We ran r2SCAN on HfSrO3 in C2/m (remark: doubtful: two programs disagree under PBEsol) and found that its heat of formation is -3.53 eV atom⁻¹. As measured, HfSrO3 (monoclinic) has a formation enthalpy of -1783.6 kJ/mol (298 K).

When W2TiC2 in Immm is calculated with PET-OMAD-S (machine-learned potential), the volume is 11.7 Å³ per atom.

We ran PBEsol on Al4N3P in Pm (+3% biaxial strain in the (001) plane) and found that its computed minimum direct band gap is 0.542 eV.

We ran HSE06 on GaPtZr in P63/mmc (uniaxial strain ε = +0.75% along [11-20]) and found that its min. optical phonon freq. at Γ (imag. as negative) is 50.46 cm^-1.

When TaBiSnBaO6 in Cm is calculated with r2SCAN (remark: without LO-TO splitting), the highest Γ-point phonon frequency is 780 cm^-1.

We ran PBEsol on ordered PbGeSe0.5S0.5Te in Pm and found that its volume is 26.5 Å³ per atom.

When FrInS2 in C2/c is calculated with r2SCAN+rVV10, the hole effective mass mh* harmonically averaged over directions is 1.250 mₑ.

We ran TM on TaWRu3Co3 in P4mm and found that its N(E) within ~0.2 eV of EF is 0.823 states/eV per atom.

When SrLiSb in P63/mmc is calculated with PBEsol (remark: doubtful), the low-frequency dielectric constant is 26.5.

We ran HSE06 on ordered Ba1.5Sr0.5Ag2S3 in Cm (in the unit cell of Ba3SrAg4Se6) and found that its min. optical phonon freq. at Γ (imag. as negative) is 20.14 cm^-1.

When NbAuIn2 in P4/mmm is calculated with r2SCAN, the crystal density is 11.18 g/cm^3, the mean nearest-neighbour distance is 2.976 angstrom, the lattice constant a is 4.368 angstrom, the unit-cell parameter c is 4.045 angstrom and the average distance from the Au site to its 12 nearest neighbors is 3.014 angstrom.

We ran r2SCAN+D3(BJ) on Ta2CSe2 in C2/m and found that its computed VBM–CBM gap is 0.00 eV.

When MoNbSe3Te in P3m1 (-2% biaxial strain parallel to (0001)) is calculated with LDA, the computed VBM–CBM gap is 0.00 eV.

We ran r2SCAN on PtPdSc2Ca in Cmcm and found that its min. optical phonon freq. at Γ (imag. as negative) is 60.62 cm^-1.

When GaSb3Se3Te3 in Pm is calculated with r2SCAN+rVV10 (remark: without LO-TO splitting), the highest Γ-point phonon frequency is 213 cm^-1.

When SrHfV2O8 in C2/m (-0.75% uniaxial strain along [001]) is calculated with r2SCAN, the volume is 15.3 Å³ per atom.

We ran PBEsol on TiSiC2 in R3m and found that its C33 is 385.9 GPa, its C44 is 19.02 GPa and its Poisson's ratio (Voigt–Reuss–Hill average) is 0.360.

We ran PBEsol on NaAlPH in P63mc and found that its computed minimum direct band gap is 2.851 eV.

When BaAuIn2Ge in I4mm (on the lattice of BaAuAl2Ge) is calculated with PBEsol, the N(E) within ~0.2 eV of EF is 0.285 states/eV per atom, the polarization-averaged intraband plasma energy is 4.217 eV, the Drude ħω_p (ab-plane component) is 4.790 eV, the unscreened plasma frequency along c is 2.732 eV, the direction-averaged ρλ is 21.22 10⁻¹⁶ Ω m² and the in-plane ρ0 × λ (⊥ c) is 17.00 10⁻¹⁶ Ω m².

We ran HSE06 on CdCuAgSiSe4 in I-4 (uniaxial strain ε = +2.4% along [110]) (remark: without LO-TO splitting) and found that its highest Γ-point phonon frequency is 409 cm^-1.

When Al3NP2 in P63mc is calculated with HSEsol, the computed minimum direct band gap is 0.861 eV.

We ran HISS+SOC on Bi2SrO4 in C2/m and found that its computed VBM–CBM gap is 4.09 eV.

When AgLi3Cl4 in I-42m is calculated with HISS, the computed minimum direct band gap is 5.880 eV.

We ran PBEsol+SOC on Ba4Po3S in Pm-3m and found that its hole effective mass mh* harmonically averaged over directions is 0.204 mₑ.

When cubic ZnO2 (+1% biaxial strain parallel to (001)) is calculated with HSE06, the computed minimum direct band gap is 4.557 eV, the strain energy per atom is 1.480 meV/atom and the average in-plane stress (tensile positive) is 2.381 GPa.

We ran PBEsol on Al3B2As5 in Imm2 (+3% biaxial strain parallel to (100)) and found that its volume is 19.7 Å³ per atom.

We ran PET-MAD-S 1.6 (machine-learned potential) on Sc2SbS in R3m and found that its volume is 22.0 Å³ per atom.

We ran HSE06 on Ga3CuIn2O6 in C2/m and found that its computed VBM–CBM gap is 0.00 eV.

We ran PET-OMAD-S (machine-learned potential) on GaLuB2O6 in R-3 and found that its min. optical phonon freq. at Γ (imag. as negative) is 127.5 cm^-1, its orientation-averaged phonon thermal conductivity at 300 K is 6.777 W m-1 K-1, its phonon thermal conductivity perpendicular to the c-axis at 300 K is 6.747 W m-1 K-1, its κL,c(300 K) is 6.836 W m-1 K-1 and its isotopically pure lattice thermal conductivity κ_pure at 300 K, averaged over x, y and z is 6.842 W m-1 K-1.

When SnCs2Cl4Br2 in I4/mmm is calculated with PBEsol, the C33 is 15.68 GPa, the C44 is 7.43 GPa, the Poisson's ratio (Voigt–Reuss–Hill average) is 0.263, the longitudinal sound velocity vl (polycrystalline) is 2.202 km/s, the shear sound speed (polycrystalline) is 1.249 km/s and the elastic Debye temperature θD is 129.8 K.

When CsKIn2Pb2 in P4mm is calculated with r2SCAN (remark: without LO-TO splitting), the highest Γ-point phonon frequency is 127 cm^-1.

We ran r2SCAN on ZnBeSi2Sb3P in P1 and found that its electron band mass is 0.44 mₑ.